DFT results

crystal; symmetry; system; theory; result
FeNi9Zn2; #123; point defect V_Ni[0] (site 1 of 4), supercell of 48 atoms; DFT-r2SCAN; "mean outward shift of the defect site's first shell of neighbours -0.034 Å; largest shift of a host atom 0.046 Å"
Mo5RuAgAl; #25; point defect V_Ag[0], supercell of 32 atoms; DFT-r2SCAN; "mean outward shift of the defect site's first shell of neighbours -0.099 Å; largest shift of a host atom 0.107 Å"
Li2BaNb2O7; I4/mmm; neutral Nb-on-Li antisite, 24-atom cell; DFT-PBEsol; "mean outward shift of the defect site's first shell of neighbours -0.102 Å; largest shift of a host atom 0.271 Å"
Cu2TeBr6; #148; point defect V_Br[0], supercell of 36 atoms; r2SCAN+D3(BJ); "mean outward shift of the defect site's first shell of neighbours 1.396 Å; largest shift of a host atom 1.673 Å"
Ag3Al4; #146; point defect Al_Ag[0], supercell of 28 atoms; DFT-r2SCAN; "mean outward shift of the defect site's first shell of neighbours -0.015 Å; largest shift of a host atom 0.094 Å"
MgInAl; I4mm; neutral In-on-Mg antisite, 27-atom cell; DFT-r2SCAN; "mean outward shift of the defect site's first shell of neighbours 0.048 Å; largest shift of a host atom 0.337 Å"
Ge2BiInTe5; #156; point defect Ge_In[0], supercell of 36 atoms; r2SCAN+rVV10; "mean outward shift of the defect site's first shell of neighbours -0.025 Å; largest shift of a host atom 0.242 Å"
PbSn2Te3; #71; point defect Pb_Sn[0], supercell of 30 atoms; DFT-r2SCAN; mean outward shift of the defect site's first shell of neighbours 0.052 Å